{"compound": "YIr₂Ge₂", "space_group": "P4/nmm", "method": "DFT-r2SCAN", "yttrium electric field gradient (V_zz) [×10²¹ V/m²]": 2.85, "electric field gradient asymmetry η at the yttrium nucleus": 0.00}
{"compound": "Rb2KInCl6", "space_group": "P21/c", "method": "r2SCAN+rVV10", "rubidium electric field gradient (V_zz) [×10²¹ V/m²]": -1.80, "electric field gradient asymmetry η at the rubidium nucleus": 0.11, "magnitude of the Rb quadrupole coupling constant [MHz]": 5.81, "frequency of the uppermost Rb NQR line [MHz]": 2.91, "potassium electric field gradient (V_zz) [×10²¹ V/m²]": 0.40, "electric field gradient asymmetry η at the potassium nucleus": 0.52}
{"compound": "Ca₃BiP", "space_group": "Pm3̄m", "method": "r2SCAN+rVV10", "calcium electric field gradient (V_zz) [×10²¹ V/m²]": -8.12, "electric field gradient asymmetry η at the calcium nucleus": 0.00, "magnitude of the Ca quadrupole coupling constant [MHz]": 8.01, "frequency of the uppermost Ca NQR line [MHz]": 1.72, "bismuth electric field gradient (V_zz) [×10²¹ V/m²]": 0.00, "phosphorus electric field gradient (V_zz) [×10²¹ V/m²]": 0.00}
{"compound": "Li₂Mn₂As₂H", "space_group": "I4/mmm", "method": "DFT-r2SCAN", "hydrogen electric field gradient (V_zz) [×10²¹ V/m²]": -0.40, "electric field gradient asymmetry η at the hydrogen nucleus": 0.00, "magnitude of the H quadrupole coupling constant [MHz]": 0.028, "frequency of the uppermost H NQR line [MHz]": 0.021}
{"compound": "Rb₂WBr₄F₂", "space_group": "C2/m", "method": "r2SCAN+U+rVV10", "bromine electric field gradient (V_zz) [×10²¹ V/m²]": 28.4, "electric field gradient asymmetry η at the bromine nucleus": 0.09, "magnitude of the Br quadrupole coupling constant [MHz]": 212, "frequency of the uppermost Br NQR line [MHz]": 106, "fluorine electric field gradient (V_zz) [×10²¹ V/m²]": 7.59, "electric field gradient asymmetry η at the fluorine nucleus": 0.82}
{"compound": "Mg₃Zn₈Sn", "space_group": "P3m1", "method": "DFT-r2SCAN", "tin electric field gradient (V_zz) [×10²¹ V/m²]": 0.65, "electric field gradient asymmetry η at the tin nucleus": 0.00}
{"compound": "RbAgUS₃", "space_group": "Cmcm", "method": "r2SCAN+rVV10", "rubidium electric field gradient (V_zz) [×10²¹ V/m²]": 2.44, "electric field gradient asymmetry η at the rubidium nucleus": 0.06, "magnitude of the Rb quadrupole coupling constant [MHz]": 7.89, "frequency of the uppermost Rb NQR line [MHz]": 3.95, "silver electric field gradient (V_zz) [×10²¹ V/m²]": -4.31, "electric field gradient asymmetry η at the silver nucleus": 0.33}
{"compound": "CaYPd₂", "space_group": "P4/mmm", "method": "DFT-r2SCAN", "palladium electric field gradient (V_zz) [×10²¹ V/m²]": -0.74, "electric field gradient asymmetry η at the palladium nucleus": 0.00, "magnitude of the Pd quadrupole coupling constant [MHz]": 11.8, "frequency of the uppermost Pd NQR line [MHz]": 3.54}
{"compound": "RaCa₂As₂", "space_group": "P3̄m1", "method": "r2SCAN+rVV10", "arsenic electric field gradient (V_zz) [×10²¹ V/m²]": 1.48, "electric field gradient asymmetry η at the arsenic nucleus": 0.00, "magnitude of the As quadrupole coupling constant [MHz]": 11.1, "frequency of the uppermost As NQR line [MHz]": 5.55}
{"compound": "MgTa₆C₃S₆", "space_group": "C2/m", "method": "DFT-r2SCAN", "magnesium electric field gradient (V_zz) [×10²¹ V/m²]": -0.52, "electric field gradient asymmetry η at the magnesium nucleus": 0.05, "magnitude of the Mg quadrupole coupling constant [MHz]": 2.48, "frequency of the uppermost Mg NQR line [MHz]": 0.745}
{"compound": "YSc₃(BO₃)₄", "space_group": "P1̄", "method": "DFT-r2SCAN", "yttrium electric field gradient (V_zz) [×10²¹ V/m²]": -5.85, "electric field gradient asymmetry η at the yttrium nucleus": 0.31}
{"compound": "CaRh4P3", "space_group": "P4/mmm", "method": "DFT-r2SCAN", "calcium electric field gradient (V_zz) [×10²¹ V/m²]": -1.13, "electric field gradient asymmetry η at the calcium nucleus": 0.00, "magnitude of the Ca quadrupole coupling constant [MHz]": 1.12, "frequency of the uppermost Ca NQR line [MHz]": 0.239, "rhodium electric field gradient (V_zz) [×10²¹ V/m²]": 1.07, "electric field gradient asymmetry η at the rhodium nucleus": 0.36}